Simulation summary

Within r2SCAN, NiPd12In3 (space group #123) is found to have a Ni 3d projected DOS at the Fermi level (states/eV per Ni atom) of 1.99, a Pd 4d projected DOS at the Fermi level (states/eV per Pd atom) of 0.72, an In 5s projected DOS at the Fermi level (states/eV per In atom) of 0.14 and an In 5p projected DOS at the Fermi level (states/eV per In atom) of 0.13.
Ca2Mg3Pd2 (space group #12) was studied in r2SCAN, where its Ca 3d projected DOS at the Fermi level (states/eV per Ca atom) equals 0.53 and its Pd 4d projected DOS at the Fermi level (states/eV per Pd atom) equals 0.11.
Within r2SCAN+rVV10, AgNb3VS8 (space group #160) is found to have an Ag 4d projected DOS at the Fermi level (states/eV per Ag atom) of 0.018, a Nb 4d projected DOS at the Fermi level (states/eV per Nb atom) of 1.06, a V 3d projected DOS at the Fermi level (states/eV per V atom) of 0.34 and a S 3p projected DOS at the Fermi level (states/eV per S atom) of 0.12.
Within r2SCAN, Ti2RuZn (space group #123) is found to have a Ti 3d projected DOS at the Fermi level (states/eV per Ti atom) of 0.52, a Ru 4d projected DOS at the Fermi level (states/eV per Ru atom) of 0.10 and a Zn 3d projected DOS at the Fermi level (states/eV per Zn atom) of 0.009.
Within r2SCAN, SrRhGa (space group #62) is found to have a Sr 4d projected DOS at the Fermi level (states/eV per Sr atom) of 0.31, a Rh 4d projected DOS at the Fermi level (states/eV per Rh atom) of 0.38, a Ga 4s projected DOS at the Fermi level (states/eV per Ga atom) of 0.047 and a Ga 4p projected DOS at the Fermi level (states/eV per Ga atom) of 0.41.
Within r2SCAN, SrRh2SnSb (space group P4/nmm) is found to have a Sr 4d projected DOS at the Fermi level (states/eV per Sr atom) of 0.52, a Rh 4d projected DOS at the Fermi level (states/eV per Rh atom) of 0.82, a Sn 5s projected DOS at the Fermi level (states/eV per Sn atom) of 0.039, a Sn 5p projected DOS at the Fermi level (states/eV per Sn atom) of 0.60, a Sb 5s projected DOS at the Fermi level (states/eV per Sb atom) of 0.051 and a Sb 5p projected DOS at the Fermi level (states/eV per Sb atom) of 0.49.
Within r2SCAN, MgRhIr2B (space group #123) is found to have a Rh 4d projected DOS at the Fermi level (states/eV per Rh atom) of 0.58, an Ir 5d projected DOS at the Fermi level (states/eV per Ir atom) of 0.57 and a B 2p projected DOS at the Fermi level (states/eV per B atom) of 0.035.
Within r2SCAN, Y2RuPd (space group #225) is found to have an Y 4d projected DOS at the Fermi level (states/eV per Y atom) of 0.34, a Ru 4d projected DOS at the Fermi level (states/eV per Ru atom) of 0.39 and a Pd 4d projected DOS at the Fermi level (states/eV per Pd atom) of 0.25.
Ag7Ga3 (space group #12) was studied in r2SCAN, where its Ag 4d projected DOS at the Fermi level (states/eV per Ag atom) equals 0.060, its Ga 4s projected DOS at the Fermi level (states/eV per Ga atom) equals 0.14 and its Ga 4p projected DOS at the Fermi level (states/eV per Ga atom) equals 0.51.
Within r2SCAN, Sc8P3S4 (space group #12) is found to have a Sc 3d projected DOS at the Fermi level (states/eV per Sc atom) of 0.66, a P 3p projected DOS at the Fermi level (states/eV per P atom) of 0.076 and a S 3p projected DOS at the Fermi level (states/eV per S atom) of 0.050.
Within r2SCAN, Ca2Ni4GeSi (space group #164) is found to have a Ca 3d projected DOS at the Fermi level (states/eV per Ca atom) of 0.26, a Ni 3d projected DOS at the Fermi level (states/eV per Ni atom) of 0.54, a Ge 4s projected DOS at the Fermi level (states/eV per Ge atom) of 0.024, a Ge 4p projected DOS at the Fermi level (states/eV per Ge atom) of 0.40 and a Si 3p projected DOS at the Fermi level (states/eV per Si atom) of 0.40.
Within r2SCAN, Y4CuSe2S (space group #10) is found to have an Y 4d projected DOS at the Fermi level (states/eV per Y atom) of 0.93, a Cu 3d projected DOS at the Fermi level (states/eV per Cu atom) of 0.084, a Se 4p projected DOS at the Fermi level (states/eV per Se atom) of 0.13 and a S 3p projected DOS at the Fermi level (states/eV per S atom) of 0.063.
Within r2SCAN, Sc3AlO (space group Cmcm) is found to have a Sc 3d projected DOS at the Fermi level (states/eV per Sc atom) of 0.88, an Al 3p projected DOS at the Fermi level (states/eV per Al atom) of 0.22 and an O 2p projected DOS at the Fermi level (states/eV per O atom) of 0.022.
Within r2SCAN, Mn2Pd6Sb (space group #12) is found to have a Mn 3d projected DOS at the Fermi level (states/eV per Mn atom) of 0.23, a Pd 4d projected DOS at the Fermi level (states/eV per Pd atom) of 0.44, a Sb 5s projected DOS at the Fermi level (states/eV per Sb atom) of 0.091 and a Sb 5p projected DOS at the Fermi level (states/eV per Sb atom) of 0.73.
Within r2SCAN+rVV10, La2Tc2Cl (space group P63/mmc) is found to have a La 5d projected DOS at the Fermi level (states/eV per La atom) of 0.53, a La 4f projected DOS at the Fermi level (states/eV per La atom) of 0.046, a Tc 4d projected DOS at the Fermi level (states/eV per Tc atom) of 0.32 and a Cl 3p projected DOS at the Fermi level (states/eV per Cl atom) of 0.017.
Ti8Si2C3N3 (space group #164) was studied in r2SCAN, where its Ti 3d projected DOS at the Fermi level (states/eV per Ti atom) equals 0.49, its Si 3p projected DOS at the Fermi level (states/eV per Si atom) equals 0.16, its C 2p projected DOS at the Fermi level (states/eV per C atom) equals 0.046 and its N 2p projected DOS at the Fermi level (states/eV per N atom) equals 0.097.
Ni4AuGa (space group #12) was studied in r2SCAN, where its Ni 3d projected DOS at the Fermi level (states/eV per Ni atom) equals 1.23, its Au 5d projected DOS at the Fermi level (states/eV per Au atom) equals 0.21, its Ga 4s projected DOS at the Fermi level (states/eV per Ga atom) equals 0.071 and its Ga 4p projected DOS at the Fermi level (states/eV per Ga atom) equals 0.20.
Within r2SCAN, YPd2Ag (space group Fm-3m) is found to have an Y 4d projected DOS at the Fermi level (states/eV per Y atom) of 0.65, a Pd 4d projected DOS at the Fermi level (states/eV per Pd atom) of 0.23 and an Ag 4d projected DOS at the Fermi level (states/eV per Ag atom) of 0.065.
Within r2SCAN, Ba7Sc(BO3)6 (space group #148) is found to have a Ba 5d projected DOS at the Fermi level (states/eV per Ba atom) of 0.050, a Sc 3d projected DOS at the Fermi level (states/eV per Sc atom) of 0.033, a B 2p projected DOS at the Fermi level (states/eV per B atom) of 0.003 and an O 2p projected DOS at the Fermi level (states/eV per O atom) of 0.63.
CaB2C2 (space group #127) was studied in r2SCAN, where its Ca 3d projected DOS at the Fermi level (states/eV per Ca atom) equals 0.12, its B 2p projected DOS at the Fermi level (states/eV per B atom) equals 0.072 and its C 2p projected DOS at the Fermi level (states/eV per C atom) equals 0.13.
4Ha-TaSe2 was studied in r2SCAN+rVV10, where its Ta 5d projected DOS at the Fermi level (states/eV per Ta atom) equals 0.99 and its Se 4p projected DOS at the Fermi level (states/eV per Se atom) equals 0.14.
CaMgPt2Ga2 (space group #164) was studied in r2SCAN, where its Ca 3d projected DOS at the Fermi level (states/eV per Ca atom) equals 0.28, its Pt 5d projected DOS at the Fermi level (states/eV per Pt atom) equals 0.26, its Ga 4s projected DOS at the Fermi level (states/eV per Ga atom) equals 0.074 and its Ga 4p projected DOS at the Fermi level (states/eV per Ga atom) equals 0.61.
Within r2SCAN, AgAu2 (space group #71) is found to have an Ag 4d projected DOS at the Fermi level (states/eV per Ag atom) of 0.048 and an Au 5d projected DOS at the Fermi level (states/eV per Au atom) of 0.072.
Within r2SCAN, BaCa3Rh (space group P1) is found to have a Ba 5d projected DOS at the Fermi level (states/eV per Ba atom) of 0.89, a Ca 3d projected DOS at the Fermi level (states/eV per Ca atom) of 0.44 and a Rh 4d projected DOS at the Fermi level (states/eV per Rh atom) of 0.18.